crystal; space group; functional; remark; Fermi surface area summed over both spins [Å⁻²]; mean Fermi velocity [×10⁵ m/s]; density of states at the Fermi level [states/(eV atom)]
CaZn2Al2; I4/mmm, #139; RPBE; not checked against measurements; 25.5; 9.18; 0.368
MgIn3; Pm-3m, #221; TASK; not checked against measurements; 29.8; 15.8; 0.308
LiRhAl2; Fm-3m, #225; TASK; not checked against measurements; 36.5; 9.91; 0.324
B2 ScAl; Pm-3m, #221; HSE06; not checked against measurements; 15.6; 6.47; 0.295